DFT results

We ran r2SCAN+rVV10 on SiH2(NEt2)2 adsorbed on bare Ti(0001) (coverage 0.64 per nm², reacted: split into SiC8H20N2 (on Ti) and 2 × H (on Ti), 1 Si-H and 1 C-H bonds opened) (remark: the slab's magnetism is unchecked; the slab's magnetism is probably much exaggerated) and found that its ΔΦ is -0.62 eV and its magnitude of the net Hirshfeld spin moment on the adsorbate is 0.59 μB. When Al on Si's site with added H near the interface of nitrided SiO2 on the polar faces of 4H-SiC (5.8 Å into the 4H-SiC from interface 1, the Si face, (0001), of 4H-SiC against nitrided SiO2) is calculated with HISS (remark: one site in one model; the same calculation in HSE06 missed its lab check), the position of the +1/0 charge transition level relative to the valence-band maximum of 4H-SiC is 0.29 eV and the position of the 0/-2 charge transition level relative to the valence-band maximum of 4H-SiC is 3.08 eV.